Relaxed structures from a DFT study of the reaction B(CH3)3(g) → B(CH3)2* + CH3* (dissociative adsorption) at two bonded surface atoms (bare Ge and bare Ge) on otherwise H-covered Ge(110)

They can include metastable forms and reference structures, such as a clean host or a free molecule. Learned potentials proposed many of the starting structures, and made any amorphous part.

A slab (BC3Ge60H31), relaxed in r2SCAN+rVV10 with the first 24 atoms held:
95
Lattice="12.0007 0 0 0 11.3144 0 0 0 27.5" pbc="T T F"
H 0 0.889 6
H 4 0.889 6
H 8.001 0.889 6
H 2 3.354 6
H 6 3.354 6
H 10.001 3.354 6
H 0 6.546 6
H 4 6.546 6
H 8.001 6.546 6
H 2 9.011 6
H 6 9.011 6
H 10.001 9.011 6
Ge 0 0 7.257
Ge 4 0 7.257
Ge 8.001 0 7.257
Ge 2 4.243 7.257
Ge 6 4.243 7.257
Ge 10.001 4.243 7.257
Ge 0 5.657 7.257
Ge 4 5.657 7.257
Ge 8.001 5.657 7.257
Ge 2 9.9 7.257
Ge 6 9.9 7.257
Ge 10.001 9.9 7.257
Ge -0.001 1.415 9.239
Ge 3.996 1.413 9.237
Ge 8 1.409 9.238
Ge 1.999 2.827 9.244
Ge 5.999 2.821 9.227
Ge 9.999 2.826 9.237
Ge 0.002 7.067 9.236
Ge 4.002 7.083 9.229
Ge 8.005 7.075 9.237
Ge 1.995 8.486 9.236
Ge 6.004 8.486 9.237
Ge 10.011 8.488 9.24
Ge 0.01 0.026 11.248
Ge 6.002 4.238 11.214
Ge 10.005 4.239 11.228
Ge 3.994 5.647 11.209
Ge 0.003 5.656 11.228
Ge 8.003 5.653 11.222
Ge 1.99 9.898 11.229
Ge 5.988 9.89 11.236
Ge 10.013 9.897 11.242
Ge 3.989 11.309 11.226
Ge 8.002 11.294 11.223
Ge 1.999 4.234 11.25
Ge 3.993 1.407 13.219
Ge 8.033 1.396 13.205
Ge 0.034 1.462 13.246
Ge 6.016 2.778 13.169
Ge 10.007 2.839 13.23
Ge 11.991 7.032 13.243
Ge 3.969 7.078 13.228
Ge 7.995 7.066 13.216
Ge 1.963 8.481 13.221
Ge 5.998 8.47 13.236
Ge 10.007 8.472 13.231
Ge 2.058 2.911 13.317
Ge 3.774 5.271 14.855
Ge 5.957 4.227 15.132
Ge 0.002 0.002 15.198
Ge 9.985 4.275 15.197
Ge 0.053 5.578 15.2
Ge 7.958 5.626 15.176
Ge 1.994 9.921 15.189
Ge 6.008 9.916 15.196
Ge 10.009 9.918 15.192
Ge 4.004 11.294 15.194
Ge 8.008 11.299 15.185
Ge 1.898 3.95 15.663
H 4.002 0.875 16.448
H 7.998 0.889 16.432
H 5.92 3.312 16.37
H 9.951 3.354 16.433
H 7.908 6.508 16.439
H 11.922 6.538 16.405
H 1.979 9.018 16.439
H 11.999 0.87 16.47
H 6.029 9.026 16.452
H 10.016 9.036 16.456
H 3.769 7.386 17.003
H 5.333 6.556 17.275
C 4.38 6.839 17.73
H 4.165 3.637 18.229
H 1.553 6.54 18.216
B 3.625 5.697 18.502
H 4.633 7.59 18.496
C 2.119 5.893 18.889
C 4.388 4.414 18.976
H 5.475 4.505 19.011
H 1.573 4.958 19.038
H 4.021 4.012 19.924
H 2.119 6.395 19.868

A slab (BC3Ge60H31), relaxed in r2SCAN+rVV10 with the first 24 atoms held:
95
Lattice="12.0007 0 0 0 11.3144 0 0 0 27.5" pbc="T T F"
H 0 0.889 6
H 4 0.889 6
H 8.001 0.889 6
H 2 3.354 6
H 6 3.354 6
H 10.001 3.354 6
H 0 6.546 6
H 4 6.546 6
H 8.001 6.546 6
H 2 9.011 6
H 6 9.011 6
H 10.001 9.011 6
Ge 0 0 7.257
Ge 4 0 7.257
Ge 8.001 0 7.257
Ge 2 4.243 7.257
Ge 6 4.243 7.257
Ge 10.001 4.243 7.257
Ge 0 5.657 7.257
Ge 4 5.657 7.257
Ge 8.001 5.657 7.257
Ge 2 9.9 7.257
Ge 6 9.9 7.257
Ge 10.001 9.9 7.257
Ge 4.006 1.414 9.236
Ge 7.991 1.412 9.241
Ge 11.998 1.415 9.237
Ge 1.999 2.817 9.229
Ge 5.999 2.834 9.236
Ge 9.996 2.825 9.237
Ge 0.002 7.079 9.227
Ge 4.002 7.073 9.244
Ge 8.003 7.075 9.236
Ge 2.004 8.487 9.237
Ge 6.002 8.485 9.239
Ge 10.002 8.492 9.239
Ge 0.014 0.012 11.237
Ge 4.01 0.004 11.23
Ge 7.989 0.003 11.242
Ge 5.999 4.245 11.227
Ge 9.998 4.248 11.222
Ge 2.007 4.255 11.208
Ge -0.001 5.664 11.215
Ge 7.997 5.663 11.227
Ge 2.012 9.906 11.227
Ge 5.99 9.876 11.248
Ge 10.001 9.921 11.223
Ge 4.002 5.667 11.251
Ge 0.004 1.433 13.237
Ge 4.037 1.421 13.221
Ge 7.996 1.431 13.231
Ge 2.033 2.827 13.231
Ge 10.008 2.837 13.216
Ge 6.012 2.869 13.239
Ge 7.995 7.064 13.228
Ge 11.987 7.123 13.17
Ge 5.967 8.442 13.248
Ge 2.008 8.496 13.221
Ge 9.97 8.506 13.206
Ge 3.942 6.99 13.319
Ge 2.232 4.633 14.861
Ge 0.048 5.673 15.135
Ge 5.952 4.326 15.192
Ge 10.045 4.276 15.175
Ge 8.019 5.63 15.194
Ge 1.997 9.925 15.196
Ge 5.997 9.903 15.199
Ge 9.993 9.919 15.184
Ge 4.007 11.3 15.19
Ge 7.993 11.301 15.192
Ge 11.993 11.302 15.197
Ge 4.107 5.953 15.667
H 4.022 0.892 16.438
H 6.086 3.365 16.397
H 10.089 3.394 16.438
H 8.049 6.55 16.432
H 0.085 6.593 16.369
H 1.999 9.029 16.449
H 10 9.017 16.433
H 7.986 0.869 16.455
H 11.969 0.878 16.452
H 6.003 9.035 16.472
H 2.148 2.336 17.165
H 0.712 3.39 17.315
C 1.58 2.985 17.84
H 4.553 3.831 18.117
H 0.992 5.743 18.533
H 1.178 2.301 18.604
B 2.467 4.03 18.61
C 3.929 3.626 19
H 2.642 6.216 19.007
C 1.895 5.419 19.052
H 4.055 2.558 19.195
H 4.362 4.201 19.821
H 1.639 5.327 20.118
